{"formula": "α-cristobalite SiO2(101) with 4.9 single silanols per nm²", "case": "C atom (in CH3; bonded to 3 H, and to Si of the surface) of reacted GaMe (split into GaHO (with OH from the slab, with no bond to the surface) and CH3 (on Si)), coverage 0.61 per nm²", "xc": "HSE06 ΔSCF on r2SCAN+rVV10 geometries", "remark": "its lab check passed, but had no case like this; other products may be lower", "core-level C 1s binding energy (from the vacuum level of the adsorbate-free surface, calibrated to one measured line) [eV]": 289.81}
{"formula": "amorphous In-Ga-Zn oxide (In:Ga:Zn = 1:3:6)", "case": "Zn atom (with a share of the trapped electrons; neighbours O at 2.00, 2.07 and 2.21 Å; nearest metal Zn at 2.58 Å; 1.59 Å from the defect) at an O vacancy (charge 0; the missing O was bonded to 1 Ga and 3 Zn; nearest metals Zn at 1.4 Å, Zn at 1.6 Å, Zn at 2.0 Å, Ga at 2.5 Å and Zn at 2.9 Å)", "xc": "LAK on r2SCAN geometries", "remark": "such values missed their lab check; a learned potential made the glass", "quadrupole coupling C_Q of ⁶⁷Zn [MHz]": 22.1, "field-gradient asymmetry η": 0.48}
{"formula": "LiZrSe2", "sg": "P-3m1", "case": "r2SCAN structure", "xc": "LAK + Boltzmann transport with a constant mean free path", "remark": "not checked against measurements; the lattice has imaginary phonons at 295 K in one or more functionals", "transverse orbital magnetoresistance Δρ/ρ (averaged over three axes, with field times mean free path at 100 T nm) [%]": 0.29, "transverse orbital magnetoresistance Δρ/ρ (averaged over three axes, with field times mean free path at 1000 T nm) [%]": 18, "longitudinal orbital magnetoresistance Δρ/ρ (averaged over three axes, with field times mean free path at 100 T nm) [%]": 0.11, "longitudinal orbital magnetoresistance Δρ/ρ (averaged over three axes, with field times mean free path at 1000 T nm) [%]": 8.5}
{"formula": "wurtzite AlN alloyed with Hf at 4.17% of the metal sites and C at 4.17% of the non-metal sites", "case": "stress-free, Al46Hf2C2N46 SQS supercell, one configuration, monodomain", "xc": "DFT-HSE06", "remark": "the same calculation in r2SCAN+rVV10 missed its lab check", "piezoelectric constant d33 [pm/V]": 7.3, "piezoelectric constant d31 [pm/V]": -2.8, "piezoelectric constant d15 [pm/V]": -2.3, "piezoelectric constant d33,f of a clamped film (along c) [pm/V]": 5.56}
{"formula": "rutile TiO2", "case": "(111) thin film, 25% of the lattice misfit with SnO2 taken up elastically, C2 symmetry", "xc": "DD-PBE0 on r2SCAN+rVV10 geometries", "remark": "not checked against measurements; its symmetry isn't settled", "calculated band gap [eV]": 3.03}
{"formula": "Pca2_1 ZrO2 (111) slab in vacuum (5 cation layers)", "case": "c-axis polarization, per 46 Å² cell: 1 extra Cl⁻ on the positive side, 1 extra H⁺ on the negative side", "xc": "r2SCAN+rVV10", "remark": "not checked against measurements", "mean bond length of O bound to 4 cations (at the polarization's positive face) [Å]": 2.19, "mean Bader charge of O bound to 4 cations (at the polarization's positive face) [e]": -1.35}
{"formula": "non-crystalline Ga-Zn oxide of metal composition Ga:Zn = 1:5", "case": "Zn atom (neighbours O at 1.92, 1.92 and 2.01 Å; nearest metal Zn at 2.53 Å; 2.18 Å from the defect) at an O vacancy (charge +1; the missing O was bonded to 5 Zn; nearest metals Zn at 2.2 Å, Zn at 2.2 Å, Zn at 2.3 Å, Zn at 2.4 Å and Zn at 2.7 Å)", "xc": "HSE06 on r2SCAN geometries", "remark": "a learned potential made the glass; it may ionize in a larger cell; this form is never the stable one in HSE06", "net s spin on the atom (in its PAW sphere) [electrons]": 0.037, "net p spin on the atom (in its PAW sphere) [electrons]": 0.042, "net d spin on the atom (in its PAW sphere) [electrons]": 0.016}
{"formula": "surface reaction SiH4_ads → SiH3_ads + H_ads on Mo(110) with 3.6 × 10¹⁴ cm⁻² of preadsorbed Br", "case": "in-plane cell area 1.12 nm²", "xc": "RPBE//rev-vdW-DF2", "remark": "an adsorbed state may be short-lived; it may split as it lands", "activation barrier from the adsorbed reactant [eV]": 0.06}
{"formula": "AlH3 on Ir(111)", "xc": "rev-vdW-DF2", "remark": "a bond is so stretched that an adsorbate may be little more than its pieces", "zero-point energy change on adsorption [eV]": 0.1, "net Bader charge on the adsorbate [e]": 1.06, "work function change on adsorption (one adsorbate per 1.03 nm²) [eV]": -0.25, "highest harmonic wavenumber of the adsorbate [cm-1]": 2000}
{"formula": "vertical heterostructure of MoSe2, WSe2 and MoSe2 monolayers stacked AbA CaC AcA from the bottom up", "case": "registry given bottom first, anions in caps, strained to a shared lattice constant a", "xc": "rev-vdW-DF2", "remark": "not checked against measurements", "valence band maximum relative to the vacuum above [eV]": -5.195, "conduction band minimum relative to the vacuum above [eV]": -4.157}
{"formula": "bare hexagonal La2O3(0001)", "case": "reaction La(HCOO)* + HCOOH(g) → La(HCOO)2* + H* (on O) at a top La atom (originally bonded to 6 O), 1.20 nm² cell", "xc": "RPBE//r2SCAN+rVV10", "remark": "not checked against measurements", "reaction energy of the ligand's uptake [eV]": -1.12}
{"formula": "gas-phase addition MoO2(acac)2 + HCl → MoO(acac)2(OH)Cl", "case": "acac: acetylacetonate", "xc": "r2SCAN-D4//ωB97X-D3(BJ)", "remark": "not checked against measurements", "reaction enthalpy at 298 K [kJ/mol]": -4.3}
{"formula": "F-loss channel forming TeF2⁻ in DEA to gaseous TeF3", "xc": "ωB97M-V//ωB97X-D3(BJ)", "remark": "not checked against measurements", "thermochemical threshold energy at 0 K [eV]": 0.95}
{"formula": "Si–Sn bond oxidation in SiH2(OH)-SnH3 (SiGeSn cluster model) by aqueous H2O2", "case": "stepwise oxidation mechanism, 3 additional explicit waters, etchant concentration 1 mol/L", "xc": "ωB97M-V/SMD//B3LYP-D4", "remark": "this method missed its lab check; the change with temperature is unreliable; a lower path may exist", "Gibbs energy barrier at 80 °C (largest rise from the reactants or any minimum reached first) [kJ/mol]": 93.3, "log10 of the Eyring rate per bond in s⁻¹ (80 °C, 1 mol/L of etchant)": -0.9}
{"formula": "clean TiN(100)", "case": "reaction RuCp2 → C10H9Ru* + H* (by C-H scission, with the H going to the surface's N; RuCp2 = bis(cyclopentadienyl)ruthenium) at a full inhibitor layer of pyridine (bound by pyridine → C5H4N* + ½ H2; 4.5 per nm²), A = 1.78 nm² per cell", "xc": "rev-vdW-DF2//r2SCAN+rVV10", "remark": "not checked against measurements; from a constrained structure, not a true saddle", "transition-state energy (relative to the separated reactants) [eV]": 3.67, "activation barrier (from the adsorbed state) [eV]": 4.21, "shift of the transition-state energy by the inhibitor (inhibited less uninhibited surface, each at its best site) [eV]": 3.26}
{"formula": "product-side complex on the gas-phase ligand-exchange pathway from GaF3 + AlCl3 to GaClF2 + AlCl2F", "case": "S = 0", "xc": "PW6B95-D3(BJ)//ωB97X-D3(BJ)", "remark": "not checked against measurements", "enthalpy at 298 K relative to the separated reactants [kJ/mol]": -237.9}